monoclinic Au5 Ba2 S6 Y1 (C2/m, no. 12) / WC / calculated direct band gap 0.880 eV
tetragonal Pb1 Te2 Zn1 (P-4m2, no. 115) / HISS / average volume per atom 36.5 A^3/atom
CoPt2Al4 (R-3m), +1.2% biaxial strain in the (0001) plane / DFT-PBEsol / average volume per atom 14.7 A^3/atom
trigonal Ag2 F6 Zr1 (P-31m, no. 162) / B1WC / average volume per atom 15.6 A^3/atom
tetragonal Fe3 Ni2 (I4/mmm, no. 139) / DFT-PBEsol / calculated density 8.741 g/cm3 / average nearest-neighbor distance 2.452 Å / mean nearest-neighbour (NN) distance of nickel for a coordination number of 8 2.466 Å
MgCdZn2Te4 (P3m1) / PET-OMat-S+D3(BJ) (machine-learned potential) / C44 12.85 GPa / Poisson's ratio (Hill) 0.336 / speed of sound (longitudinal, polycrystalline) 3.487 km/s / shear sound speed (polycrystalline) 1.733 km/s / Debye temperature (elastic) 184.3 K
Rb2NaTiOF5 (I4mm) / DFT-PBEsol / formation energy per atom -3.06 eV atom⁻¹
tetragonal Ge1 S1 Tl2 (I-42d, no. 122) / hybrid DFT (HSE06) / formation energy per atom 0.05 eV atom⁻¹
trigonal Au1 In2 Pd1 (P-3m1, no. 164), -3% biaxial strain in the (0001) plane / hybrid DFT (HSE06) / calculated band gap 0.00 eV
monoclinic Ba2 S4 Sr1 Zn1 (P2/m, no. 10) / DFT-PBEsol (remark: doubtful) / harmonic mean of the directional hole effective masses 0.510 m_e
cubic Al1 Hf1 Pd1 Pt1 (F-43m, no. 216) / SevenNet-l3i5 (machine-learned potential) / C11 158.2 GPa / C12 186.6 GPa / C44 -465.8 GPa
PdPt2Bi2 (R-3m) / DFT-PBEsol / softest optical mode frequency at q = 0 (negative if unstable) 80.40 cm⁻¹
rhombohedral ordered Sc0.2In0.6Ga0.2N (R3m, no. 160), -0.75% biaxial strain in the (0001) plane / DFT-PBEsol / softest optical mode frequency at q = 0 (negative if unstable) 49.02 cm⁻¹
orthorhombic Au1 Cs2 Cu1 O4 (Amm2, no. 38) / DFT-PBEsol (remark: without LO-TO splitting) / maximum zone-center phonon frequency (no LO-TO splitting) 630 cm⁻¹
hexagonal gallium phosphide (P-6m2, no. 187) / rSCAN / DOS within ~0.2 eV of EF 0.353 states/eV per atom / mean Fermi speed 11.29 10⁵ m/s / ΔE relative to the ZB phase 632.1 meV per atom
Cu2Fe2Te3S (C2) / PET-OMat-S (machine-learned potential) (remark: not the ground state) / Voigt–Reuss–Hill shear modulus 11.50 GPa / E_VRH 30.46 GPa / Poisson's ratio (Hill) 0.324 / speed of sound (longitudinal, polycrystalline) 2.706 km/s / shear sound speed (polycrystalline) 1.381 km/s / Debye temperature (elastic) 163.2 K